ZrSi in Cmcm, #63, complex formed by a missing zirconium atom and a carbon interstitial defect | PBEsol (remark: not checked against measurements) | formation energy relative to the most stable C site in the extreme Zr-rich limit, where a native defect has zero formation energy: 6.61 eV | formation energy relative to the most stable C site in the extreme Si-rich limit, where a native defect has zero formation energy: 0.60 eV | E$_f$ − E$_f$,min for C sites at mid-range chemical potentials: 2.72 eV